{"formula": "monoclinic InGaZnO4 (IGZO)", "sg": "P2/m", "case": "N at an interstitial site (N_i), cation-ordered cell, M = 0 μB at charge +3, M = 1 μB at charge +2", "xc": "HSE06 hybrid DFT", "remark": "an unsure charge correction", "configuration coordinate displacement ΔQ for the +3/+2 transition [amu^½ Å]": 3.40, "largest atomic displacement between the +3 and +2 charge states [Å]": 0.15}
{"formula": "tetragonal (P42/nmc) phase of ZrO2 doped with Sr on 3.12% of cation sites, with 1.56% of the O sites vacant for charge compensation", "case": "epitaxial constraint: polar phase (111), biaxial strain +3%, orientation of lowest energy for this phase, 1 SQS, Zr31SrO63", "xc": "HSE06 on r2SCAN+rVV10 geometries", "remark": "not checked against measurements; the tetragonal cell is distorted, and is tetragonal only on average", "highest occupied level relative to that of the polar Pca2_1 film, aligned at the anions [eV]": -0.01, "ΔE_C relative to the polar Pca21 film (aligned at the anions) [eV]": 0.21}
{"formula": "gaseous TiCl2(OMe)2⁺", "case": "doublet, cation of: dichlorodimethoxotitanium", "xc": "ωB97X-D3(BJ)", "distance between the central Ti atom and a coordinating Cl atom [Å]": 2.149, "shortest central atom–ligand distance d(Ti–O) [Å]": 1.694, "max. central atom-ligand distance d(Ti-O) [Å]": 2.023, "angle subtended at Ti by two Cl atoms [degrees]": 114, "θ_min(Cl–Ti–O) [degrees]": 105, "largest Cl–Ti–O bond angle [degrees]": 113}
{"formula": "ABC-type thermal Al3Sc ALD on Al/Sc-terminated Al3Sc(111) (A: Sc(acac)3, B: AlCl3, C: H2)", "case": "doses: 10 Pa for 2 s then 100 Pa for 10 s then 100 Pa for 10 s, with 5 s purges, acac: acetylacetonate", "xc": "a mean-field microkinetic model on RPBE//rev-vdW-DF2 (worse than guessing on published processes)", "remark": "this model missed its lab check; the model has no sink for the precursor's carbon, so any that stays limits growth; saturation is unsure, as dense layers rebuild the surface; etching; that may be false, as this functional puts deposition too far uphill; the amount may depend on the film's assumed reach", "net Al deposition per ALD cycle at 300 °C [atoms/nm²]": -11, "net Sc deposition per ALD cycle at 300 °C [atoms/nm²]": -3.8, "net Al deposition per ALD cycle at 400 °C [atoms/nm²]": -11, "net Sc deposition per ALD cycle at 400 °C [atoms/nm²]": -3.8}
{"formula": "amorphous HfO2 bearing 6.7 OH groups per square nanometer", "case": "C atom (bonded to 2 H, O and C) of intact adsorbed SiMe3(OEt), adsorption density 0.84 nm⁻²", "xc": "HSE06 ΔSCF on r2SCAN+rVV10 geometries", "remark": "not checked against measurements; one small patch, and a learned potential made the glass", "core-level C 1s binding-energy shift (relative to C bonded to 2 H, O and C in gaseous SiMe3(OEt)) [eV]": -0.89}
{"formula": "gaseous Cu(dmae)", "case": "dmae: 2-dimethylaminoethoxo", "xc": "PBE0-D3(BJ)", "d(Cu-O), centre to ligand [Å]": 1.864, "d(Cu-N), centre to ligand [Å]": 2.062, "IAO charge on the central Cu [e]": 0.64, "Bader partial charge on the Cu centre [e]": 0.57}
{"formula": "freestanding (010)-oriented monoclinic ZrO2 (P21/c) thin film with a thickness of 6 cation layers", "case": "adsorbate-free", "xc": "r2SCAN+rVV10", "remark": "not checked against measurements; the k-mesh can miss a band edge", "χ (bulk CBM, two-surface average) [eV]": 3.94}
{"formula": "α-AlF3(01-12) with a single AlF3 ad-unit", "case": "ligand transfer F* + SiCl2(CH3)2 → Cl* + SiFCl(CH3)2, which hands Cl to the added Al atom (originally bonded to 5 F), 1.92 nm² slab cell", "xc": "rev-vdW-DF2//r2SCAN+rVV10", "remark": "not checked against measurements", "reactant adsorption energy before reaction (negative means binding) [eV]": -0.79, "energy change of reaction, separated reactants to products after desorption [eV]": -0.11, "reaction energy before product desorption, relative to the separated reactants [eV]": -1.29, "E_des(product) [eV]": 1.18}
{"formula": "amorphous SiO2 surface bearing 4.1 OH groups per nm²", "case": "reaction O-[C3H9Si]* + Ru(EtCp)(dmpd) → O-Ru(EtCp)* + [C3H9Si]dmpd (Ru(EtCp)(dmpd) = (2,4-dimethylpentadienyl)(ethylcyclopentadienyl)ruthenium) at a full inhibitor layer of (dimethylamino)trimethylsilane (bound by SiMe3(NMe2) + H* → SiC3H9* + C2H7N; 2.8 per nm²), less one molecule per cell,, in-plane cell area 1.45 nm²", "xc": "rev-vdW-DF2//r2SCAN+rVV10", "remark": "not checked against measurements; one patch of a glass that a learned potential made; the separated products may be too high; the slab has a lower form", "ΔE_r for non-interacting reactants going to non-interacting products [eV]": 2.93}
{"formula": "3C-gallium phosphide", "case": "Cu at an interstitial site (Cu_i)", "xc": "r2SCAN meta-GGA", "remark": "the spin is unsure; a lower state may be missing", "number of singly occupied orbitals in the +1 charge state": 0.0, "number of singly occupied orbitals in the 0 charge state": 1, "Cu local moment for q = 0 (PAW sphere) [Bohr magnetons]": 0.11}
{"formula": "*CH3 → *CH2 + *H on C54-TiSi2(111) (Si-terminated)", "xc": "RPBE//rev-vdW-DF2", "remark": "not checked against measurements", "reaction energy at infinite separation of the adsorbed species [eV]": 0.55}
{"formula": "amorphous Ta2O5 surface bearing 4.7 OH groups per nm²", "case": "reaction O-H* + HfCl4 → O-HfCl3* + HCl at a full inhibitor layer of acetic acid (bound by AcOH + OH* → C2H3O2* + H2O; 3.9 per nm²), less one molecule per cell,, in-plane cell area 1.27 nm²", "xc": "r2SCAN+rVV10", "remark": "one patch of a glass that a learned potential made; the slab has a lower form", "Bader atomic charge of the O atom taking part in the reaction, at the transition state [e]": -1.30, "Bader atomic charge of the H atom taking part in the reaction, at the transition state [e]": 0.45, "Bader atomic charge of the Hf atom taking part in the reaction, at the transition state [e]": 2.55, "Bader atomic charge of the Cl atom taking part in the reaction, at the transition state [e]": -0.49}